CaCu2Si (space group P63/mmc) was studied in PBEsol (remark: without LO-TO splitting), where its highest zone-center phonon frequency equals 350 cm⁻¹. Within rev-vdW-DF2, a Mg$_{2}$InBi(1 0 0) slab (space group Pmmn) (10.6 Å film) (remark: doubtful: the cells may differ in a second way, such as a distortion that only some of them made, so their differences needn't come from the stated change) is found to have a density of states within about 0.2 eV of the Fermi level of 0.429 states/eV per atom. SrCaAuP (space group Cm) was studied in r²SCAN, where its volume equals 29.5 Å³ per atom. Within PBEsol, the neutral Gd self-interstitial in Gd$_{2}$Cl$_{3}$ (space group C2/m) (30-atom cell) is found to have a calculated gap between filled and empty levels of 0.039 eV. Within r2SCAN+SOC, a La$_{5}$P$_{4}$S(1 0 0) slab (space group I4/mmm) (8.4 Å film) (remark: doubtful) is found to have a density of states within about 0.2 eV of the Fermi level of 0.344 states/eV per atom. Mn substituting for Mo in TaMoSi (space group P-62m) (1 in 9) was studied in r²SCAN, where its density of states within about 0.4 eV of the Fermi level equals 0.322 states/eV per atom. Within HSE06, a neutral Al-on-In antisite defect (next to 4 As) in In$_{3}$AlAs$_{3}$Sb (space group Pm) (32-atom cell) is found to have a calculated widest gap near the Fermi level of 0.640 eV and a calculated gap between filled and empty levels of 0.640 eV. Within PBEsol, Cr substituting for Si in Cu2ZnSiSe4 (space group Pmn21) (1 in 4) is found to have a net spin moment of the cell of 2 μB and a largest spin moment on one atom of 2.185 μB. The (11-20) surface of Hg2ZnSTe2 (space group P3m1) (6.5 Å film) was studied in PBEsol, where its surface energy equals 0.23 J/m². YSc$_{2}$Al$_{6}$ (space group P6/mmm) was studied in r2SCAN+SOC, where its density of states within about 0.2 eV of the Fermi level equals 0.355 states/eV per atom. MgFe2Pd9 (space group P4/mmm) was studied in r²SCAN, where its density of states within about 0.4 eV of the Fermi level equals 0.689 states/eV per atom, its spin polarisation near the Fermi level equals -27.36 % and its largest spin moment on one atom equals 3.447 μB. Within PET-OMat-S (machine-learned potential), the (110) surface of Ti4Ag3 (space group I4/mmm) (6.1 Å film) is found to have a surface energy of 1.59 J/m². Within PBEsol, IrInO$_{4}$ (space group P2$_{1}$/c) is found to have a formation energy of -1.13 eV per atom. A Mn-for-Ti substitution in TiGaAl (space group I4$_{1}$/amd) (1 in 8) was studied in LDA (remark: doubtful: it includes the strain energy of another functional's geometry), where its substitution energy equals 1.63 eV. A Ba-for-K substitution in K$_{3}$Ir$_{2}$O$_{6}$ (space group R$\bar{3}$) (1 in 12) was studied in r2SCAN0, where its calculated widest gap near the Fermi level equals 1.914 eV, its calculated gap between filled and empty levels equals 1.914 eV, its net spin moment of the cell equals 1 μB and its largest spin moment on one atom equals 0.900 μB. Within optB88-vdW, Sr2Pd4AuGa3 (space group P-4m2) is found to have a density of states within about 0.4 eV of the Fermi level of 0.460 states/eV per atom. Within optPBE-vdW, LaCoZn (space group P-62m) (remark: doubtful: it includes the strain energy of another functional's geometry) is found to have a formation energy of -0.23 eV per atom. a Ti$_{4}$Nb$_{4}$Rh(1 0 0) slab (space group I4/mmm) (9.6 Å film) was studied in HISS, where its work function equals 3.29 eV. a EuRhSi$_{3}$(1 0 0) slab (space group I4mm) (8.3 Å film) was studied in PBEsol, where its mean distance to the nearest neighbour equals 2.484 Å, its distance between the film's outermost nuclei equals 6.264 Å and its shortest distance between two atoms equals 2.301 Å. a CsKPt$_{2}$O$_{4}$(0 1 0) slab (space group Amm2) (12.7 Å film) was studied in PBEsol, where its calculated band gap equals 0.00 eV. Within r²SCAN, a PdIn$_{2}$(1 1 1) slab (space group Fm$\bar{3}$m) (11.0 Å film) is found to have a calculated band gap of 0.00 eV. SrTlO2Br (space group P21/m) was studied in TASK (remark: doubtful), where its hole mass (harmonic mean over directions) equals 3.375 m_e. Within optB88-vdW, a Sr$_{2}$Au(0 0 1) slab (space group Pnnm) (9.0 Å film) is found to have a work function of 2.87 eV. a BaVAs$_{2}$O$_{8}$(1 0 0) slab (space group C2/m) (4.1 Å film) was studied in r²SCAN, where its surface energy equals 1.36 J/m². Within r2SCAN+rVV10, a neutral B-on-Ga antisite defect (3-fold site) in GaB$_{3}$N$_{2}$P$_{2}$ (space group Cm) (32-atom cell) is found to have a mean outward shift of the defect site's first shell of neighbours of -0.238 Å and a largest shift of a host atom of 0.263 Å. Within mBEEF, a Zr-for-Nb substitution in cubic BaNbO$_{3}$ (1 in 8) is found to have a density of states within about 0.4 eV of the Fermi level of 0.274 states/eV per atom. A neutral Co-site vacancy in a sheet of CoCl$_{3}$ (32-atom cell) was studied in HSE06 (remark: doubtful: the cell isn't fully relaxed), where its calculated widest gap near the Fermi level equals 1.222 eV, its calculated gap between filled and empty levels equals 0.410 eV, its net spin moment of the cell equals 7 μB and its largest spin moment on one atom equals 3.048 μB. Within SCAN+rVV10, a neutral Ta-on-Na antisite defect (4-fold site) in NaTaO$_{3}$ (space group Cmcm) (40-atom cell) (remark: doubtful: the moment doesn't fit the electron count, so bands are partly filled on this k-mesh) is found to have a net spin moment of the cell of 1.778 μB and a largest spin moment on one atom of 1.289 μB. Ti$_{5}$WRu$_{6}$ (space group Immm) was studied in PBEsol (remark: without LO-TO splitting), where its highest zone-center phonon frequency equals 318 cm⁻¹. Within HSE06, an As-for-S substitution in Zn$_{4}$SSe$_{3}$ (space group P$\bar{4}$3m) (1 in 4) is found to have a calculated widest gap near the Fermi level of 2.288 eV and a calculated gap between filled and empty levels of 0.000 eV. Within rev-vdW-DF2, a neutral Te vacancy (site 7 of 9) in a sheet of Hf4ZrSTe9 (30-atom cell, from the pure elements) (remark: doubtful: it includes the strain energy of another functional's geometry) is found to have a formation energy of 2.80 eV. The (11-20) surface of Sc2O (space group P-3m1) (4.8 Å film) was studied in HSE06, where its calculated band gap equals 0.00 eV.